First-principles data

According to CCSD(T)//ωB97X-D3(BJ), the gas-phase dissociative electron attachment e⁻ + GeH2(NMe2)2 → GeH2(NMe2) + NMe2⁻ (remark: not checked against measurements) has a reaction threshold energy from thermochemistry at 0 K of 2.59 eV.

At the finite-field PBEsol level, those unreacted O-H bonds that were held in place (5 per cell) around the step O-H* + RuCp2 → O-Ru(C5H5)* + CpH on low-cristobalite SiO2(101) (single-silanol coverage: 4.9 nm⁻²) (lateral cell size 1.6 nm²) (remark: not checked against measurements; the product may have lower forms; each bond is taken as a local mode) shows a total IR absorption intensity of these bonds' stretches in the step's product state (E-field along the surface normal) of 22 km/mol.